Calculated properties

Calculations on cleavage along a (111) plane doped with Mo at Al sites in Al (Fm-3m) (molybdenum sheet concentration 3.63/nm², equivalent to 1 in every 4 primitive planar cells, neutral supercell, split at an interlayer distance of 2.30 Å) with PBEsol on rescaled r²SCAN geometries (remark: not checked against measurements) yield a change in the rigid work of separation per Mo atom (from the pure crystal's) of 0.81 eV, a peak traction (in rigid separation, estimated at r2SCAN's peak opening) of 15.6 GPa and a relative change in the peak traction (from the pure crystal's, estimated at r2SCAN's peak opening) of 28.3 %.